DFT results

With rev-vdW-DF2, we obtain for the C(O)CCHCHCCHCHCH$_{2}$ ring adsorbed on Rh(211) a smallest bond length between O of the adsorbate and Rh of the surface of 2.00 Å, a smallest bond length between C of the adsorbate and Rh of the surface of 2.01 Å, an O–C bond distance in the adsorbate of 1.33 Å and a largest C-C bond length inside the adsorbate of 1.53 Å.